Calculated properties

Within optB86b-vdW, Mn3Sn (space group P63/mmc) (remark: doubtful) is found to have a density of states within about 0.2 eV of the Fermi level of 0.952 states/eV per atom and a spin polarisation near the Fermi level of 4.86 %.

Within LDA, neutral V_Ti (next to 12 Co and 4 Ti) in Ti₃NbCo₈ (space group No. 115) (24-atom simulation cell, with respect to the elemental phases) (remark: doubtful: it includes the strain energy of another functional's geometry) is found to have a defect formation energy of 3.3 eV.

ZnAl₂S₄ (space group No. 160) was studied in revPBE+D3(BJ), where its computed band gap equals 0.3 eV. As measured, ZnAl2S4 (spinel, Fd-3m) has a band gap of 3.42 eV.

Within r2SCAN, the (101̄0) surface of PtAu (space group No. 166) (4.9 Å thin film) is found to have a density of states within about 0.2 eV of the Fermi level of 0.891 states/eV per atom.

Neutral V_Zn (site 1 of 2) in ordered Mg₀.₅Zn₀.₅O (space group No. 160) (32-atom simulation cell, with respect to the elemental phases) was studied in MACE-MPA-0 (machine-learned potential), where its defect formation energy equals 4.7 eV.

Within PET-OMat-S (machine-learned potential), neutral V_Fe in CoFe (space group No. 123) (in-plane strain: -3.6% biaxial, plane: (001), cell size: 32 atoms, μ_Co at the Co-rich limit) is found to have a defect formation energy of 1.6 eV.

Within PBE, the (100) surface of Fe₄Ni (space group No. 12) (5.8 Å thin film) is found to have a work function of 4.0 eV.

Within WC, Zn_Cu in Nb₂CuAl (space group No. 47) (25% Zn doping, +1% biaxial strain in the (001) plane ({100} in the parent tetragonal cell)) is found to have a density of states within about 0.4 eV of the Fermi level of 0.613 states/eV per atom.